Within rev-vdW-DF2, the band of the antisymmetric N-C stretch of CH3 bonded to N (3 modes per cell) at the reacting site after the step Mg-O-H* + Hf(NMe2)4 → Mg-O-Hf(NMe2)3* + HNMe2 (earlier: MgCp2 binds at O-H and loses Cp as CpH, then H2O replaces the grafted group's Cp with OH, releasing CpH) on hydroxylated α-cristobalite SiO$_{2}$(101) (single silanols, 4.9 OH/nm²) (cell area 1.6 nm²) (remark: not checked against measurements; the product may have lower forms) is found to have a per-cell infrared absorption intensity for light polarized normal to the surface of 41 km/mol.

Within PBEsol, the band of the bend of SiH bonded to three Si (4 modes per cell) at the reacting site before the step N-H* + MoO2Cl2 → N-MoO2Cl* + HCl on Si(100)-(2×1), with one NH2 and one H on each dimer, and every NH2 on the same side of the row (1.2 nm² cell) (remark: not checked against measurements) is found to have a per-cell infrared absorption intensity for light polarized normal to the surface of 0.4 km/mol.